Computed values

Compound  System  Functional  Remark  Binding energy (positive if they attract) (Si_Hf(0) + Sr_Hf(0) → Si_Hf–Sr_Hf(0)) [eV]
baddeleyite-type HfO2  silicon at the hafnium position next to strontium at the hafnium position  PBE0  the host may rearrange around Si_Hf–Sr_Hf(0); the host may rearrange around Sr_Hf(0)  1.83